Simulation summary

| Formula | Symmetry | Case | Functional | Remark | Result |
|---|---|---|---|---|---|
| adsorbed MoOI₄ on silicon-terminated MoSi₂(101̄1) (hexagonal polymorph) | - | - | rev-vdW-DF2 | this method missed its lab check | adsorption energy (negative values indicate binding) -3.99 eV; formation energy referenced to solid Mo and gas-phase HI, H₂O and H₂ -4.96 eV |
| TiO₂:Be (rutile, 1 Be_Ti + 1 V_O in 8 f.u.) | - | most stable of the configurations considered, sp. gr. P1, a ≤ b (ideal rutile axes), single domain at 0 K, cell fixed at its stress-free shape and volume | DFT (PBEsol) | the same calculation in r2SCAN+rVV10 missed its lab check; the cell is polar, so this may be a frozen ferroelectric's response; undoped rutile TiO2 comes out much too soft | mean static dielectric constant ε0 53.8; static εr (E ∥ a) 48.7; static κ along the b axis 52.5; total (ionic + electronic) dielectric constant in the c direction 60.1 |
| L12 ScAl₃ | Pm3̄m | niobium incorporated on the scandium sublattice (Nb_Sc) | DFT (PBEsol) | not checked against measurements | triply degenerate eigenvalue of the elastic dipole tensor (> 0 for dilatation of the crystal) -3.7 eV |
| a-In–Ga–Zn–O with cation ratio In:Ga:Zn = 2:3:1 | - | O atom (bonded to 2 In and 1 Ga; 2.56 Å from the defect) at an O vacancy holding two H (charge +2; as one H on metal and a hydroxyl; the missing O was bonded to 1 In and 2 Ga; nearest metals Ga at 2.0 Å, In at 2.0 Å, Ga at 2.5 Å, Zn at 3.5 Å and Ga at 3.5 Å) | r2SCAN meta-GGA | not checked against measurements; a learned potential made the glass; without the cell's charged background, about 0.2 eV higher per unit of positive charge; with the core hole its sign may differ | initial-state ΔBE(O 1s) vs. the O mean in the defect-free film -0.46 eV; initial-state oxygen 1s core-electron binding energy minus that of the same atom without the defect 0.22 eV |
| diamond cubic Si | Fd-3m | interstitial Os, net spin 1 μB at charge +1 and 2 μB at charge 0 | r2SCAN + one-dimensional multiphonon theory with HSE06 coupling | from an extrapolated curve; other routes probably dominate; such values missed their lab check badly, and real capture can be far faster | σp(T = 300 K) for direct multiphonon capture of a hole at a defect of charge 0 3.1e-20 cm² |
| a-Ga-Zn-O (Ga:Zn = 2:1) containing an H_i defect | - | 168-atom supercell, sample 8 | r2SCAN + transition-state theory | a learned potential made the glass; the activation energy is too high, to judge by measurements | Ea(D) of the defect (q = +1, 100–400 °C) 1.21 eV; log10 of the diffusion prefactor in cm²/s (charge +1, 100 to 400 °C) -1.7 |
| wurtzite GaN(0001) film sandwiched between Ti-terminated TiN(111) electrodes under short-circuit conditions | - | 8 cation layers, rock-salt TiN strained to match the film, abrupt interfaces, single domain, layers numbered along the polarization direction | r2SCAN+rVV10 | not checked against measurements; the electrode is strained by up to 6.6% | local density of states at the Fermi energy in cation plane 7 0.0092 per eV per cation; local density of states at the Fermi energy in cation plane 8 0.016 per eV per cation |
| gaseous Sn(vinyl)4 | - | name: tetravinyltin | ωB97M-V//ωB97X-D3(BJ) | the ion is at best metastable | Sn 5p weight in the excess-electron MO of the relaxed anion 34 %; C 2p weight in the excess-electron MO of the relaxed anion 33 %; Sn 5s weight in the excess-electron MO of the relaxed anion 13 %; C 2s weight in the excess-electron MO of the relaxed anion 10 %; proportion of the additional electron's orbital in the relaxed negative ion not described by the free atoms' occupied shells 6 %; excess-electron orbital RMS radius (optimised anion) 2.4 Å |
| rock salt TiN | Fm3̄m | vacancy-assisted diffusion of substitutional copper on titanium sites, path: the lowest for long-range travel | RPBE | not checked against measurements | diffusion energy barrier 2.62 eV |
| a regular Si-O bond near the interface of HfO2/SiO2 on Si(001) | - | 1.7 Å into the amorphous SiO2 from interface 1, the upper (001) face of Si against SiO2, total charge 0, reaction: among the atoms of Si-O + H2, a step that breaks Hf-H and H-H and forms O-H and Si-H | r2SCAN+rVV10 | one path at one site in one model; a more direct path may be much lower; not checked against measurements | forward activation energy 2.98 eV; reverse activation energy 0.97 eV |
| amorphous SiO₂ slab bearing 4.1 OH per square nanometer of surface | - | band of the antisymmetric Si-O stretch of O bonded to two Si (mixed with the rock of CH3 bonded to N; one mode per cell) at the reacting site after the step O-H* + SiMe3(NMe2) → O-SiMe2(NMe2)* + CH4, computational cell 1.5 nm² in area | DFT (PBEsol) | not checked against measurements; one small patch, and a learned potential made the glass; the product may have lower forms; rough, from few k-points | integrated IR absorption intensity per cell, summed over both in-plane polarisations 410 km/mol |
| dehydrogenation of Hacac* to acac* and H* over Ru(0001) | - | Hacac: acetylacetone (enol), acac: acetylacetonate | rev-vdW-DF2 | not checked against measurements | ΔEr (each adsorbed species calculated separately) -0.59 eV |
| gaseous BH2(OMe)⁺ | - | doublet, cation of: methoxyborane | ωB97X-D3(BJ) | - | Hirshfeld charge of the boron atom 0.39 e; Hirshfeld partial charge of each terminal H ligand at the B center 0.10 e; net Hirshfeld charge on the methoxide ligand 0.41 e; Hirshfeld spin population on the B atom 0.13; Hirshfeld spin population ρ_spin of each single-atom H substituent on the central B 0.19; Hirshfeld ρ_spin(OCH₃) 0.48 |
| dissociation of adsorbed CO₂ into adsorbed CO and O on O-precovered Rh(211) (15.0 O atoms per nm²) | - | slab area 1.07 × 10⁻¹⁴ cm² per cell | harmonic transition-state theory on r2SCAN+rVV10//rev-vdW-DF2 | the same calculation in rev-vdW-DF2 missed its lab check on clean surfaces' barriers; an adsorbed state may be short-lived; the barrier may be too high, as the path starts above the reactants' lowest state; the layer rearranges into a higher form than its reference, and a lower one may exist; the search may have missed a lower arrangement of the layer; the slab's lower magnetic state isn't used | common logarithm of the rate constant of the back reaction in s⁻¹ per site, at 300 °C and unit coverages 7.8 |
| gaseous Co(allyl)(CO)3 | - | name: (allyl)tricarbonylcobalt | ωB97M-V without VV10//ωB97X-D3(BJ) | - | molecular dipole moment 1.59 D |
| unpassivated monoclinic HfO₂(1̄11) surface | - | reaction SiMe3(NMe2) → SiMe3* + NMe2* (dissociative adsorption), slab model with a 1.31 nm² lateral cell | RPBE//r2SCAN+rVV10 | r2SCAN+rVV10 missed its lab check on barriers | activation barrier relative to the adsorbed state 0.81 eV; relative energy of the transition state (zero = separated reactants) 1.11 eV; reverse activation energy 0.58 eV; overall energy barrier (largest rise from any state to a later one) 1.11 eV |